Calculated properties

formula & space group & system & theory & result \\
\hline
tetragonal CdTiGa$_2$ & P4/mmm, No. 123 & - & LDA & formation energy -0.30 eV/atom \\
orthorhombic LaYNi$_2$Au & Amm2, No. 38 & (1+1) SL & r²SCAN & volume 20.2 Å³/atom \\
tetragonal Co$_2$HfSiGe & P4/mmm, No. 123 & (2+2) SL & BEEF-vdW & formation energy -0.54 eV/atom \\
monoclinic PbSeS & P2/m, No. 10 & (1+1) SL & r²SCAN & onset of strong absorption (10 per μm) 1.167 eV; reflectance at 589 nm 30.89 %; refractive index at 589 nm 3.333; extinction coefficient at 589 nm 0.718; refractive index at 193 nm 1.546; extinction coefficient at 193 nm 1.762 \\
Ga2AsP & Pmc21 & 1 + 1 superlattice & HSE06 & hole mass (harmonic mean over directions) 0.221 m_e \\
orthorhombic Rh$_5$Pb & Cmmm, No. 65 & - & r²SCAN & volume 15.2 Å³/atom \\
tetragonal CsAuS$_2$ & P4/mbm, No. 127 & - & HSE06 & lattice constant a 8.189 Å; lattice constant c 3.583 Å; density 5.446 g/cm³; mean distance to the nearest neighbour 2.666 Å; mean distance from S to its 2 nearest neighbours 2.361 Å \\
trigonal Ag$_4$PtAu & P$\bar{3}$m1, No. 164 & (3+3) SL & PBEsol & formation energy -0.03 eV/atom \\